DFT results

Compound, Space group, Case, Method, Work function φ [eV]
CdAl (10-10) surface, R-3m, 4.3 Å thick layer, PBEsol+D3(BJ), 4.2